Simulation summary

| Formula | Symmetry | System | experiment | Method | Remark | Energy of formation [eV/atom] |
|---|---|---|---|---|---|---|
| RuMnO4 | Cmmm, No. 65 | - | - | optB86b-vdW | doubtful: it includes the strain energy of another functional's geometry | -1.55 |
| rock-salt PbSe | Fm-3m, No. 225 | - | formation enthalpy -0.5332 eV/atom (298 K) | r2SCAN | doubtful: it includes the strain energy of another functional's geometry | -0.68 |
| WMoO6 | Pm | sheet, 1 layer | - | rev-vdW-DF2 | doubtful: it includes the strain energy of another functional's geometry | -2.11 |
| Al2O3 | R-3, No. 148 | - | Al2O3 (rhombohedral, R-3c): formation enthalpy -1675.7 kJ/mol (298 K) | PBE | doubtful: it includes the strain energy of another functional's geometry | -2.88 |
| ZrTi3O8 | C2/m, No. 12 | - | - | optB88-vdW | - | -3.50 |
| TiPdPt2Si3Ge | Pm, No. 6 | - | - | PBEsol | - | -0.59 |
| Na4MgTe2Cl2 | I4/mmm | - | - | r2SCAN | doubtful: it includes the strain energy of another functional's geometry | -1.39 |
| GaSn | P6_3/mmc, No. 194 | - | - | PBE | - | 0.06 |
| In2Ga3As3Sb2 | Cm, No. 8 | - | - | PBE | - | -0.22 |
| Sr2ZrTiO6 | P4mm | - | - | rSCAN | doubtful: it includes the strain energy of another functional's geometry | -3.55 |
| GdZn | Pm-3m, No. 221 | - | - | SevenNet-l3i5 (machine-learned potential) | - | -0.37 |
| YScInN3 | P3m1, No. 156 | - | - | PBE | - | -1.05 |
| MnPdNiAl | P4mm | - | - | WC | doubtful: it includes the strain energy of another functional's geometry | -0.42 |
| wurtzite ZnSe | P6_3mc, No. 186 | - | ZnSe (F-43m): formation enthalpy -163 kJ/mol | PET-OMAD-S (machine-learned potential) | - | -0.67 |
| Pt2CoNiGa3Al3 | Pm, No. 6 | - | - | PET-OMat-S (machine-learned potential) | - | -0.60 |
| Sc4AlN5 | Immm, No. 71 | - | - | LAK | doubtful: it includes the strain energy of another functional's geometry | -1.87 |